crystal	symmetry	system	method	average DOS within approximately ±0.4 eV of the Fermi level [states/eV per atom]
Ti3Rh2NiGaAl2	Amm2, no. 38	neutral nickel-on-titanium antisite (site 2 of 2), 27-atom cell	r²SCAN+rVV10	0.582